Calculated properties

[r2SCAN] trigonal As2 Ga5 In1 Sb4 [No. 156], neutral vacancy on the Ga sublattice (site 4 of 5), simulation box of 36 atoms: calculated gap between filled and empty levels = 0.000 eV
[PBE] cubic perovskite CsHgCl3, neutral Cs interstitial, simulation box of 40 atoms: calculated gap between filled and empty levels = 0.000 eV